transition-state theory on rev-vdW-DF2//r2SCAN+rVV10 predicts that the reaction Ru(EtCp)(dmpd) → C14H19Ru* + H* (by C-H scission; Ru(EtCp)(dmpd) = (2,4-dimethylpentadienyl)(ethylcyclopentadienyl)ruthenium) at a full inhibitor layer of (dimethylamino)trimethylsilane (bound by SiMe3(NMe2) → SiC5H14N* + ½ H2; 1.9 per nm²), less one molecule per cell, on bare Ru(0001) (1.57 nm² cell, gas at 10 Pa) (remark: not checked against measurements; an unconfirmed saddle; with estimated vibrations) has a log10 of the reverse rate constant in s⁻¹ (250 °C) of 5.5 and a log10 of the reaction probability per collision (250 °C) of 0.0.
transition-state theory on r2SCAN+rVV10 predicts that the reaction [C2H5O]* + MoCl5 → Cl* + [C2H5O]MoCl4 at a full inhibitor layer of ethanol (bound by EtOH + OH* → C2H5O* + H2O; 5.4 per nm²) on amorphous Al2O3 with 7.2 OH per nm² (1.11 nm² cell, gas at 10 Pa) (remark: not checked against measurements; from a constrained structure, not a true saddle; in the adsorbed product the ligand only bridges to the surface; one patch of a glass that a learned potential made; the slab has a lower form; with estimated vibrations) has a log10 of the reverse rate constant in s⁻¹ (400 °C) of 3.8.
transition-state theory on optB88-vdW//r2SCAN+rVV10 predicts that the reaction O-H* + Hf(NMe2)4 → O-Hf(NMe2)3* + HNMe2 (Hf(NMe2)4 = tetrakis(dimethylamido)hafnium) at a full inhibitor layer of (diethylamino)trimethylsilane (bound by SiMe3(NEt2) + H* → SiC3H9* + C4H11N; 2.5 per nm²) on OH-terminated amorphous HfO₂ (6.7 OH nm⁻²) (1.19 nm² surface unit cell, gas-phase pressure of 10 Pa) (remark: not checked against measurements; a surface atom is drawn up, over an unknown barrier; one patch of a glass that a learned potential made; the top may be a constrained point on the way into the layer; with estimated vibrations) has a log10 of the reverse rate constant in s⁻¹ (250 °C) of 4.9.
transition-state theory on optB88-vdW//r2SCAN+rVV10 predicts that the reaction O-H* + MoOF4 → O-MoOF3* + HF at a full inhibitor layer of bis(dimethylamino)dimethylsilane (bound by SiMe2(NMe2)2 + H* → SiC4H12N* + C2H7N; 2.1 per nm²), less one molecule per cell, on OH-terminated amorphous SiO₂ (4.1 OH nm⁻²) (1.45 nm² surface unit cell, gas-phase pressure of 10 Pa) (remark: not checked against measurements; one patch of a glass that a learned potential made; the reference layer relaxed to a lower form; the slab has a lower form; with estimated vibrations) has a log10 of the reverse rate constant in s⁻¹ (400 °C) of 11.3, a Arrhenius activation energy of desorption of the gaseous product (400 °C) of 0.37 eV, a log10 of the rate constant of desorption of the gaseous product in s⁻¹ (400 °C) of 12.4 and a log10 of the reaction probability per collision (400 °C) of -4.5.
transition-state theory on rev-vdW-DF2//r2SCAN+rVV10 gives the reaction aniline → NHPh* + H* (by N-H scission, with further changes of bonds) on clean (001) surface of C54-TiSi₂ (1.57 nm² surface unit cell, gas-phase pressure of 10 Pa) (remark: this method missed its lab check on sticking probabilities; other bonds change too; the slab has a lower form) a log10 of the reverse rate constant in s⁻¹ (250 °C) of 4.0 and a log10 of the reaction probability per collision (250 °C) of -0.1.
transition-state theory on optB88-vdW//r2SCAN+rVV10 predicts that the reaction Hf(NMe2)4 → C8H23HfN4* + H* (by C-H scission, on the surface's metal atoms; Hf(NMe2)4 = tetrakis(dimethylamido)hafnium) on W(110), with half a layer of O in threefold hollows (2×1) (1.13 nm² cell, gas at 10 Pa) (remark: r2SCAN+rVV10 missed its lab check on sticking probabilities; with estimated vibrations) has a log10 of the reverse rate constant in s⁻¹ (250 °C) of 10.0 and a log10 of the reaction probability per collision (250 °C) of 0.0.
transition-state theory on r2SCAN+rVV10 predicts that the reaction SiH3(NiPr2) → SiH2(NiPr2)* + H* (SiH3(NiPr2) = (diisopropylamino)silane) at a full inhibitor layer of butanethiol (bound by BuSH → C4H9S* + ½ H2; 5.9 per nm²), less one molecule per cell, on pristine Mo(110) (1.54 nm² surface unit cell, gas-phase pressure of 10 Pa) (remark: not checked against measurements; from a constrained structure, not a true saddle; other bonds change too; the top may be a constrained point on the way into the layer; with estimated vibrations) has a log10 of the reverse rate constant in s⁻¹ (250 °C) of -2.4.
transition-state theory on rev-vdW-DF2//r2SCAN+rVV10 gives the reaction MoOCl4 → MoOCl3* + Cl* at a full inhibitor layer of pyridine (bound by pyridine → C5H4N* + ½ H2; 4.5 per nm²) on bare (100) face of TiN (1.78 nm² surface unit cell, gas-phase pressure of 10 Pa) (remark: not checked against measurements; a product has no bond to the surface, and might desorb; each molecule is taken to wait as the bound ion; its electronic state is in doubt; with estimated vibrations) a log10 of the reverse rate constant in s⁻¹ (400 °C) of 7.4.
transition-state theory on ωB97M-V//r2SCAN+rVV10 predicts that the reaction N-H* + TaCl5 → N-TaCl4* + HCl on NH₂/NH-terminated amorphous Si₃N₄ (4.3 NH₂/nm², 4.3 NH/nm²) (1.16 nm² surface unit cell, gas-phase pressure of 10 Pa) (remark: r2SCAN+rVV10 missed its lab check on sticking probabilities; its edge-sharing tetrahedra may be unusually reactive; one patch of a glass that a learned potential made; the adsorbed by-product has given its proton to another atom; the slab has a lower form) has a log10 of the reverse rate constant in s⁻¹ (250 °C) of 8.7.
transition-state theory on r2SCAN+rVV10 predicts that the reaction Hf(NMe2)4 → C8H23HfN4* + H* (by C-H scission; Hf(NMe2)4 = tetrakis(dimethylamido)hafnium) at a full inhibitor layer of 3-hexyne (bound by hexyne → C6H9* + ½ H2; 2.7 per nm²) on pristine Cu(111) (1.48 nm² surface unit cell, gas-phase pressure of 10 Pa) (remark: not checked against measurements; a product has no bond to the surface, and might desorb; an unconfirmed saddle; the inhibitors move aside, over an unknown barrier; with estimated vibrations) has a log10 of the reverse rate constant in s⁻¹ (250 °C) of 12.2.
transition-state theory on rev-vdW-DF2//r2SCAN+rVV10 gives the reaction N-H* + MoCp2H2 → N-MoH2(C5H5)* + CpH (MoCp2H2 = bis(cyclopentadienyl)dihydridomolybdenum) on (3 NH₂ + 1 NH₃) per 4 top Al atoms on AlN(0001) (1.00 nm² surface unit cell, gas-phase pressure of 10 Pa) (remark: this method missed its lab check on sticking probabilities; other bonds change too; the polar slab has an unscreened field) a log10 of the reverse rate constant in s⁻¹ (250 °C) of 7.9.
transition-state theory on optB88-vdW//r2SCAN+rVV10 gives the reaction [C4H9O3P]H* + MoO2Cl2 → [C4H9O3P]MoO2Cl* + HCl at a full inhibitor layer of butylphosphonic acid (bound by BuPO3H2 + OH* → PC4H10O3* + H2O; 3.4 per nm²) on amorphous MoO₃, OH coverage 4.1 nm⁻² (native MoOx model) (1.46 nm² surface unit cell, gas-phase pressure of 10 Pa) (remark: not checked against measurements; a chelated product may be lower; from a constrained structure, not a true saddle; one patch of a glass that a learned potential made; with estimated vibrations) a log10 of the reverse rate constant in s⁻¹ (400 °C) of 11.2.
transition-state theory on r2SCAN+rVV10 predicts that the reaction O-H* + Mo(PhEt)2 → O-Mo(PhEt)(PhEt·H)* (Mo(PhEt)2 = bis(ethylbenzene)molybdenum) on OH-terminated amorphous Ta₂O₅ (4.7 OH nm⁻²) (1.27 nm² surface unit cell, gas-phase pressure of 10 Pa) (remark: this method missed its lab check on sticking probabilities; a lower path may exist; crowded by its periodic images; one patch of a glass that a learned potential made; the path runs on past a lower product; the slab has a lower form) has a log10 of the reverse rate constant in s⁻¹ (250 °C) of 6.6.
transition-state theory on optB88-vdW//r2SCAN+rVV10 gives the reaction C5H7O2* + H2O → Hacac + OH* at a full inhibitor layer of acetylacetone (enol) (bound by Hacac + OH* → C5H7O2* + H2O; 2.8 per nm²) on wurtzite CoO(0001) with 5.7 bridging OH per nm² (a model of cobalt's native oxide) (1.40 nm² cell, gas at 10 Pa) (remark: r2SCAN+rVV10 missed its lab check on layers' densities and losses; a higher saddle may lie on the way; a lower path may exist; the saddle may be that of another motion; this method nearly closes the oxide's gap) a log10 of the reverse rate constant in s⁻¹ (250 °C) of 12.7 and a log10 of the reaction probability per collision (250 °C) of -9.2.
transition-state theory on optB88-vdW//r2SCAN+rVV10 gives the reaction O-H* + Si(nPr)(OMe)3 → O-Si(nPr)(OMe)2* + MeOH (Si(nPr)(OMe)3 = trimethoxy(propyl)silane) on hydroxylated m-ZrO₂(1̄11) with 4.5 bridging OH/nm² (1.33 nm² surface unit cell, gas-phase pressure of 10 Pa) (remark: r2SCAN+rVV10 missed its lab check on sticking probabilities) a log10 of the reverse rate constant in s⁻¹ (250 °C) of 7.9 and a log10 of the reaction probability per collision (250 °C) of 0.0.
transition-state theory on rev-vdW-DF2//r2SCAN+rVV10 gives the reaction MoCl5 → MoCl4* + Cl* at a full inhibitor layer of aniline (bound by aniline → C6H6N* + ½ H2; 3.4 per nm²) on bare WC(0001), ending in W (0.88 nm² surface unit cell, gas-phase pressure of 10 Pa) (remark: not checked against measurements; each molecule is taken to wait as the bound ion; from a constrained structure, not a true saddle; other bonds change too; the top may be a constrained point on the way into the layer; with estimated vibrations) a log10 of the reverse rate constant in s⁻¹ (400 °C) of -7.4.
transition-state theory on optB88-vdW//r2SCAN+rVV10 gives the reaction HfCl4 → HfCl3* + Cl* on hydroxylated hexagonal La₂O₃(0001) (10.0 OH/nm²) (1.20 nm² surface unit cell, gas-phase pressure of 10 Pa) (remark: r2SCAN+rVV10 missed its lab check on sticking probabilities; other bonds change too; the slab has a lower form; the surface has many forms, and lower ones may exist) a log10 of the reverse rate constant in s⁻¹ (250 °C) of 3.2.